r²SCAN+D3(BJ)-ATM gives Al$_3$As$_4$Cd$_4$GaO$_4$ (P1) a calculated direct gap E$_g$,dir of 0.739 eV. r²SCANh gives CdTe$_3$Zn$_2$ (P3m1) (at 1.5 gigapascals) a calculated direct gap E$_g$,dir of 2.014 eV. PBE0 gives lithium hexafluoroarsenate (Fm$\bar{3}$m) a calculated direct gap E$_g$,dir of 8.760 eV. DFT (LDA) gives MgCdZn2S4 (Cm) (+2.4% biaxial strain in the (001) plane, other dimensions held) a calculated direct gap E$_g$,dir of 1.550 eV. PBEsol+D3 predicts that Bi$_2$CaMg$_2$ (P$\bar{3}$m1) (+1.5% isotropic strain within the (0001) plane) has a calculated direct gap E$_g$,dir of 0.350 eV. DFT-HSE06 predicts that NaGaSTe (Cc) has a calculated direct gap E$_g$,dir of 2.943 eV. DFT-HSE06 gives Mg$_2$O$_3$Zn (Immm) a calculated direct gap E$_g$,dir of 5.355 eV. TASK predicts that AlAs$_4$Ga$_2$In (I$\bar{4}$) has a calculated direct gap E$_g$,dir of 1.805 eV. DFT-PBEsol gives magnesium boron nitride (P4/mmm) (at 10 gigapascals) (remark: doubtful: the gap is so narrow that the bands may be crossed or inverted) a calculated direct gap E$_g$,dir of 0.339 eV. HSE06+D3 predicts that HgO (P3221) (+0.8% uniaxial strain along [0001]) (remark: doubtful: two programs disagree under rVV10) has a calculated direct gap E$_g$,dir of 2.825 eV. DFT-r2SCAN predicts that ordered MgS$_{0.5}$Se$_{0.5}$ (R$\bar{3}$m) (-2% isotropic strain within the (0001) plane) has a calculated direct gap E$_g$,dir of 3.426 eV. M05-2X predicts that TeS2 (C2) has a calculated direct gap E$_g$,dir of 4.876 eV. DD-RSH-CAM predicts that AsCl$_6$K$_2$Tl (R3) has a calculated direct gap E$_g$,dir of 4.149 eV. TASK gives BrFr$_6$ISe$_2$ (P$\bar{6}$m2) (-1% isotropic strain within the (0001) plane) a calculated direct gap E$_g$,dir of 3.875 eV. RS-DDH gives CaO$_8$S$_2$Sr (R$\bar{3}$) a calculated direct gap E$_g$,dir of 10.08 eV. DD-RSH-CAM gives Ga2AlAsSb2 (Imm2) a calculated direct gap E$_g$,dir of 1.220 eV. HSE06+D3(BJ) predicts that BrCl$_2$OSb (C2/m) has a calculated direct gap E$_g$,dir of 2.212 eV, a Voigt–Reuss–Hill shear modulus of 15.94 GPa, a Young's modulus E in the Hill approximation of 39.23 GPa and a ν$_{VRH}$ of 0.230. mTASK predicts that SnGeSTe (R3m) (+1.6% biaxial strain in the (0001) plane) has a calculated direct gap E$_g$,dir of 0.481 eV. HISS predicts that B2Al2P3As (P3m1) has a calculated direct gap E$_g$,dir of 2.312 eV. DFT-HSE06 gives F$_2$FrK (R$\bar{3}$m) (-3.6% equibiaxial strain in (0001), other strain components zero) a calculated direct gap E$_g$,dir of 7.326 eV. DFT-HSE06 gives stannite Cu$_2$SiTe$_4$Zn (I$\bar{4}$2m) a calculated direct gap E$_g$,dir of 1.113 eV. Measurements on it find a band gap of 1.47 eV (stannite, 300 K, direct). DD-RSH-CAM predicts that BiLiSr (P6$_3$/mmc) has a calculated direct gap E$_g$,dir of 1.098 eV and a median energy of optical transitions of 2.985 eV. DD-PBE0 gives orthorhombic calcium tin oxide a calculated direct gap E$_g$,dir of 5.068 eV. GLLB-SC gives Na$_2$O$_6$TeTi (R3) (-2.4% equibiaxial strain in (0001), other strain components zero) a calculated direct gap E$_g$,dir of 5.473 eV. GW (G0W0@r²SCAN) predicts that As$_2$BaO$_4$ (R$\bar{3}$m) (remark: doubtful: differences from other cells or methods may come from unequal k-meshes, smearings or other settings) has a calculated direct gap E$_g$,dir of 3.805 eV. HSE06+D3 predicts that PNO2F6 (Cmmm) has a calculated direct gap E$_g$,dir of 5.372 eV. DFT-HSE06 gives HgMg3Se3Te (P3m1) a calculated direct gap E$_g$,dir of 1.302 eV. DFT-HSE06 predicts that Al$_2$BeN$_4$Si (I$\bar{4}$2m) has a calculated direct gap E$_g$,dir of 4.714 eV. DFT-HSE06 gives ClFK$_2$ (R$\bar{3}$m) a calculated direct gap E$_g$,dir of 6.335 eV. DFT (LDA) gives GeSc$_2$Te$_4$ (R$\bar{3}$m) (+0.5% isotropic strain within the (0001) plane) a calculated direct gap E$_g$,dir of 1.004 eV. PBEsol+SOC gives AsK$_2$PSr$_2$ (P$\bar{4}$m2) (lattice parameters set to K$_2$Ba$_2$AsP values) a calculated direct gap E$_g$,dir of 0.803 eV. DFT-HSE06 predicts that K2NaLiZn2Te4 (C222) has a calculated direct gap E$_g$,dir of 2.196 eV.